SiH3(NMe2) adsorbed on bare TiN(100), coverage 0.86 per nm², intact
functional: r²SCAN+rVV10
shortest bond from adsorbate N to surface Ti: 2.45 Å
shortest bond from adsorbate H to surface Ti: 1.99 Å
shortest bond from adsorbate Si to surface N: 1.75 Å
largest change in Si-H bond length on adsorption: 0.143 Å
largest change in Si-N bond length on adsorption: 0.086 Å
largest change in C-N bond length on adsorption: 0.019 Å